Simulation summary

* wurtzite AsIn: the relaxation of a second structure type (r²SCAN+rVV10) DFT energy gap change upon transition to the B1 (rock-salt) phase -0.18 eV, volume change on transformation to the rock-salt structure -19.5 %
* wurtzite BP (P63mc, #186): the relaxation of a second structure type (r²SCAN+rVV10) DFT energy gap change upon transition to the B1 (rock-salt) phase -1.13 eV, volume change on transformation to the rock-salt structure -13.6 %
* wurtzite BrLi: the relaxation of a second structure type (r²SCAN) DFT energy gap change upon transition to the B1 (rock-salt) phase 0.23 eV, volume change on transformation to the rock-salt structure -17.8 %